First-principles data

SnGe2Si3N8 (R-3m, no. 166) by r2SCAN -> lowest q = 0 optical phonon frequency ν_opt (minus sign if imaginary) 180.3 cm⁻¹, average κL at 300 K 36.61 W/(m K), κL (⊥ c, 300 K) 34.95 W/(m K), c-axis lattice thermal conductivity at 300 K 39.93 W/(m K), mean phonon thermal conductivity κph at 300 K, excluding phonon-isotope scattering 38.73 W/(m K)
Zn4ScCa (F-43m, no. 216), same cell size and shape as CaYZn4 by r2SCAN -> room-temperature resistivity 22.1 μΩ·cm
Hg3MgS4 (P3m1, no. 156), +4.5% shear, axes [1-100] and [0001] by r2SCAN -> lowest q = 0 optical phonon frequency ν_opt (minus sign if imaginary) 20.08 cm⁻¹
Be2Cd3STe4 (Imm2) by PBEsol+D3(BJ) (remark: doubtful: it includes the strain energy of another functional's geometry) -> E_mix (ref. Be5STe4 and Cd5STe4, both Imm2) 10.42 meV atom⁻¹
ZnHfN2 (I41/amd) by PBEsol -> lowest q = 0 optical phonon frequency ν_opt (minus sign if imaginary) -90.85 cm⁻¹, average electronic part of the relative permittivity 9.563, static refractive index n(0) averaged over directions 3.092
GeH4 (C2/c, no. 15), 8 GPa by rVV10 -> lowest q = 0 optical phonon frequency ν_opt (minus sign if imaginary) 70.62 cm⁻¹
BiScS3 (R3c, no. 161), ε = +1.6% along [1-100], all other strain components zero by HSE06 (remark: without LO-TO splitting) -> highest phonon wavenumber at q = 0 (without LO–TO splitting) 339 cm⁻¹
VPd6In (P4/mmm) by r2SCAN -> formation energy -0.40 eV/atom
Zn2K3RbAs2H2 (Pm, no. 6), -2.4% uniaxial deformation along [001] by LDA -> average volume per atom 24.0 Å3/atom
PtRuSc2 (P4/mmm, no. 123), +2% (100) biaxial strain by HSE06 (remark: without LO-TO splitting) -> highest phonon wavenumber at q = 0 (without LO–TO splitting) 330 cm⁻¹
BiYNa2Te4 (P2/m, no. 10) by LDA (remark: doubtful) -> directionally averaged hole effective mass (harmonic mean) 0.364 m₀
Zn3CuMgO5 (Imm2, no. 44) by r2SCAN -> density of states within about 0.2 eV of the Fermi energy 0.216 states/eV per atom, DOS spin polarization near EF -99.55 %, max. atomic spin moment ms 0.635 μB
TiTaSiC3 (P3m1, no. 156) by r2SCAN -> average volume per atom 12.5 Å3/atom
ZrAlNaO4 (I-4, no. 82) by r2SCAN -> average volume per atom 16.3 Å3/atom
NbLuN2 (P63/mmc, no. 194) by PET-MAD-S 1.6 (machine-learned potential) -> elastic stiffness constant C44 163.2 GPa, νH 0.199, polycrystalline longitudinal sound velocity 6.388 km/s, polycrystalline shear wave velocity 3.915 km/s, Debye temperature derived from elastic moduli 567.2 K
ZnRh2Ru (P4/mmm, no. 123) by MACE-MPA-0 (machine-learned potential) (remark: without LO-TO splitting) -> highest phonon wavenumber at q = 0 (without LO–TO splitting) 197 cm⁻¹
AgSrSi (P63/mmc, no. 194), same cell size and shape as SrCuSi by PBEsol (remark: doubtful: the average over energy may be far from the value at the Fermi level itself, and can even change the other way) -> density of states within about 0.2 eV of the Fermi energy 0.528 states/eV per atom
Ga5P4Sb (Cm, no. 8) by GFN1-xTB (tight binding) -> average volume per atom 23.6 Å3/atom
Ti5Ru3 (P4/mmm) by PBEsol+DMFT -> largest local d moment surviving at long times in the paramagnet 0.094 μB, largest instantaneous d-electron local moment 1.621 μB, quasiparticle mass enhancement 1.139
Sn2AuZr (P4/mmm, no. 123) by HSE06 -> computed electronic band gap 0.00 eV
4H-SnS2 (P63mc, no. 186), +5.4% shear, axes [0001] and [1-100] by rVV10 -> energy relative to the unstrained structure 2.009 meV atom⁻¹, shear stress τ 0.458 GPa
GaCuHf2 (Fm-3m, no. 225) by HSE06 -> density of states within about 0.2 eV of the Fermi energy 0.242 states/eV per atom
Al3GaInP5 (Imm2, no. 44), +0.5% (001) biaxial strain by r2SCAN -> lowest q = 0 optical phonon frequency ν_opt (minus sign if imaginary) 68.94 cm⁻¹, average electronic part of the relative permittivity 8.150, static refractive index n(0) averaged over directions 2.855
TaAlBa2O6 (P4/mmm, no. 123) by HSE06 -> computed electronic band gap 2.34 eV
MoKCs2BrF5 (I4mm, no. 107), under biaxial strain of +3% in the (001) plane, other dimensions fixed by PBEsol -> magnetic moment 0.30 μB per atom
RuMnSrP2 (I-4m2, no. 119) by r2SCAN (remark: not the ground state; doubtful: it relaxed to a cell whose proportions differ from the given one's by over 8%) -> magnetic moment 0.48 μB per atom
ZrCd (P4/nmm, no. 129) by r2SCAN -> formation energy -0.14 eV/atom
RbNaTe (F-43m, no. 216) by LMBJ -> computed minimum vertical band gap 3.814 eV
In2Cu (P4/nmm, no. 129), same cell size and shape as AuIn2 by r2SCAN -> density of states within about 0.2 eV of the Fermi energy 0.409 states/eV per atom, intraband plasma frequency ωp (isotropic average) 7.856 eV, intraband plasma frequency ωp (E ∥ ab) 8.028 eV, bare c-axis plasma frequency ωp,c 7.499 eV, ρ0λ averaged over transport directions 9.814 10⁻¹⁶ Ω m², resistivity–mean free path product in the basal plane 9.556 10⁻¹⁶ Ω m²
Os2SrO6 (P-31m, no. 162), +1% (0001) biaxial strain by SevenNet-l3i5 (machine-learned potential) -> average volume per atom 14.5 Å3/atom
Al5NiLa3 (P-62m, no. 189) by r2SCAN -> unit-cell edge length a 7.243 Å, c-axis length 4.540 Å, density 4.914 g/cm^3, mean distance to the closest neighbouring atom 2.843 Å
BiSbS2Te (P2/m, no. 10) by optB86b-vdW (remark: doubtful: the cell and its end members may not have kept one structure) -> E_mix (ref. Bi2S2Te and Sb2S2Te, both R-3m) 0.308 meV atom⁻¹